Computed values

Crystal & Space group & Method & Remark & E$_{f}$ [eV/atom] \\
\hline
GaPSiTe & P3m1, trigonal & r2SCAN+D3(BJ) & - & -0.14 \\
RuIrCu & P4/nmm, tetragonal & PET-OMat-S (machine-learned potential) & - & 0.04 \\
Au$_{3}$Ag$_{2}$ & Immm, orthorhombic & r²SCAN & - & -0.07 \\
CaScGe$_{2}$ & Amm2, orthorhombic & MACE-MPA-0 (machine-learned potential) & - & -0.66 \\
Pb$_{3}$HgS$_{2}$Se$_{2}$ & R3m, rhombohedral & GGA-PBEsol & - & -0.42 \\
Sc$_{4}$Au$_{6}$CuPd & I4mm, tetragonal & r²SCAN & - & -0.82 \\
SrSnS$_{3}$ & Pnma, orthorhombic & PET-OMAD-S (machine-learned potential) & - & -1.08 \\
In$_{2}$AlGa$_{3}$P$_{6}$ & P1, triclinic & HSE06 & doubtful: it includes the strain energy of another functional's geometry & -0.48 \\
In2AlGaSe4 & Cm & HSE06 & - & -0.67 \\
Ge4Si3C & P3m1 & MS2 & - & 0.36 \\
Hf5ZrGa2N2 & Amm2 & GGA-PBEsol & - & -1.12 \\
Al$_{5}$N$_{4}$Sb & I-4m2, tetragonal & GGA-PBEsol & - & -0.97 \\